When SiBr4 adsorbed on a bare anatase TiO2(101) slab (intact molecule, surface coverage 0.86 nm^-2) is calculated with r²SCAN+rVV10 (remark: not checked against measurements; at best metastable, as a reacted form is lower in r2SCAN+rVV10), the adsorption energy (negative if bound) is -1.13 eV.

When NH2 on unpassivated GaAs(110) (intact molecule, surface coverage 0.74 nm^-2) is calculated with HSE06-D3//r²SCAN+rVV10 (remark: the same calculation in r2SCAN+rVV10 missed its lab check), the adsorption energy (negative if bound) is -1.82 eV.

We ran vdW-DF2 on butanal adsorbed on bare Mo(110) (intact molecule, surface coverage 0.89 nm^-2) (remark: the same calculation in r2SCAN+rVV10 missed its lab check) and found that its adsorption energy (negative if bound) is -1.44 eV.

When C2H6 adsorbed on hydroxylated bixbyite Y2O3(111), with 3.1 bridging OH per nm² (coverage 0.52 per nm², intact) is calculated with ωB97M-V//r²SCAN+rVV10 (remark: not checked against measurements), the adsorption energy (negative if bound) is -0.42 eV.

We ran optB88-vdW//rev-vdW-DF2 on RuO2(ads) on N-precovered Ru(0001) with an N areal density of 5.9 × 10^14 cm⁻² (cell cross-section 1.02 nm^2) (remark: the same calculation in rev-vdW-DF2 missed its lab check on clean surfaces) and found that its adsorption energy (negative if bound) is -3.99 eV and its change in adsorption energy from the clean surface (positive if weaker) is 0.97 eV.

We ran RPBE-D3//r²SCAN+rVV10 on Si(100)-(2×1) with one H on each dimer atom and adsorbed XeF2 (intact molecule, surface coverage 0.85 nm^-2) (remark: not checked against measurements; at best metastable, as a reacted form is lower in r2SCAN+rVV10) and found that its adsorption energy (negative if bound) is -0.21 eV.

We ran r²SCAN+rVV10//rev-vdW-DF2 on adsorbed SiH2Cl2 on the Ni/Si-terminated (111) surface of NiSi at a cyclopentadienyl precoverage of 1.9 nm⁻² (cell cross-section 1.54 nm^2) (remark: the same calculation in rev-vdW-DF2 missed its lab check on clean surfaces; an adsorbed state may be short-lived) and found that its adsorption energy (negative if bound) is -0.48 eV.

We ran rev-vdW-DF2//r²SCAN+rVV10 on N2/β-Si3N4(0001) with 6.0 NH2 and 6.0 NH per nm² (intact molecule, surface coverage 0.67 nm^-2) (remark: not checked against measurements) and found that its adsorption energy (negative if bound) is -0.11 eV.

We ran r²SCAN+rVV10 on AlEt3 adsorbed on bare Pt(111) (coverage 0.94 per nm², intact) (remark: this method missed its lab check; counts from the monomer, though the vapour can be largely dimers; at best metastable, as a reacted form is lower in r2SCAN+rVV10) and found that its adsorption energy (negative if bound) is -1.64 eV.

When MoCl5 adsorbed on the Si-terminated (112) surface of tetragonal MoSi2 precovered with Si at 16.9 nm⁻² (cell cross-section 1.24 nm^2) is calculated with optB88-vdW//rev-vdW-DF2 (remark: the same calculation in rev-vdW-DF2 missed its lab check on clean surfaces; the surface itself rearranges; the layer rearranges into a lower form than its reference; the layer has a lower arrangement that the search missed), the adsorption energy (negative if bound) is -3.18 eV.

We ran ωB97M-V//r²SCAN+rVV10 on SF4 adsorbed on fluorinated α-Al2O3(0001), with 15.3 bridging F per nm² (coverage 0.73 per nm², intact) (remark: not checked against measurements) and found that its adsorption energy (negative if bound) is -0.27 eV.

When Mo(CO)6 on bare C54-phase TiSi2(001) (intact molecule, surface coverage 0.64 nm^-2) is calculated with r²SCAN+rVV10 in VASP (remark: not checked against measurements; the thin slab distorts; the surface is metastable, as it has a lower form; at best metastable, as a reacted form is lower in r2SCAN+rVV10), the adsorption energy (negative if bound) is -3.42 eV.

We ran HSE06-D3//r²SCAN+rVV10 on 1,2,4-triazole adsorbed on hydroxylated monoclinic HfO2(-111), with 2.3 terminal OH and 2.3 bridging OH per nm² (intact molecule, surface coverage 0.76 nm^-2) (remark: not checked against measurements) and found that its adsorption energy (negative if bound) is -1.65 eV.

We ran rev-vdW-DF2//r²SCAN+rVV10 on SiPh(OMe)3 adsorbed on α-cristobalite SiO2(101) with 2.4 OSiMe3 and 2.4 OH per nm² (intact molecule, surface coverage 0.61 nm^-2) (remark: not checked against measurements; one of several forms of this termination) and found that its adsorption energy (negative if bound) is -0.75 eV.

We ran ωB97M-V//r²SCAN+rVV10 on the O adatom on hydroxylated monoclinic ZrO2(-111) with 4.5 bridging OH per nm² (coverage of 0.75 nm⁻²) (remark: not checked against measurements; a bond of the surface opens) and found that its adsorption energy (negative if bound) is -2.52 eV and its adsorption energy (against half a free O2 molecule) is 0.16 eV.

When PhSH adsorbed on 4H-SiC(0001), with one OH on each top Si atom (intact molecule, surface coverage 1.02 nm^-2) is calculated with ωB97M-V//r²SCAN+rVV10 (remark: not checked against measurements; an idealized termination), the adsorption energy (negative if bound) is -0.67 eV.

We ran rev-vdW-DF2 on (CH3)2NNH2(ads) on F-precovered Ir(111) with an F areal density of 11.6 × 10^14 cm⁻² (cell cross-section 1.03 nm^2) (remark: this method missed its lab check on clean surfaces) and found that its adsorption energy (negative if bound) is -3.93 eV and its change in adsorption energy from the clean surface (positive if weaker) is -2.09 eV.

We ran rev-vdW-DF2 on AlH3(N(CH3)3) adsorbed on Al-terminated RuAl(100) precovered with 2.5 acac per nm² (1.61 nm² cell, acac: acetylacetonate) (remark: this method missed its lab check on clean surfaces) and found that its adsorption energy (negative if bound) is -1.75 eV.

When NMe3 adsorbed on bare cubic TaN(100), distorted (coverage 0.65 per nm², intact) is calculated with r²SCAN+rVV10 (remark: this method missed its lab check; the thin slab distorts; the surface is metastable, as it has a lower form), the adsorption energy (negative if bound) is -1.44 eV.

When WCl5 adsorbed on TiN(111), with a full layer of NH in the places of the next N (coverage 1.08 per nm², intact) is calculated with rev-vdW-DF2 (remark: not checked against measurements; an idealized termination), the adsorption energy (negative if bound) is -1.41 eV.

We ran rev-vdW-DF2//r²SCAN+rVV10 on iPrOH adsorbed on Si0.5Ge0.5(100)-(2×1), with one H on each dimer atom (intact molecule, surface coverage 0.82 nm^-2) (remark: not checked against measurements; one random arrangement of the alloy) and found that its adsorption energy (negative if bound) is -0.33 eV.

We ran RPBE//rev-vdW-DF2 on SiCl3N(CH3)2 adsorbed on Si-terminated TiSi(210) (axes b < c < a) (remark: the same calculation in rev-vdW-DF2 missed its lab check) and found that its adsorption energy (negative if bound) is 0.27 eV and its formation energy (against CH4(g), NH3(g), SiH4(g), HCl(g) and H2(g)) is 0.09 eV.

We ran HSE06-D3//r²SCAN+rVV10 on HNMe2 adsorbed on a free monolayer of WSe2 (intact molecule, surface coverage 0.66 nm^-2) (remark: not checked against measurements) and found that its adsorption energy (negative if bound) is -0.48 eV.

When O2 adsorbed on Rh(111) precovered with 6.0 CO per nm² (1.01 nm² cell) is calculated with optB88-vdW//rev-vdW-DF2 (remark: the same calculation in rev-vdW-DF2 missed its lab check on clean surfaces), the adsorption energy (negative if bound) is -1.56 eV.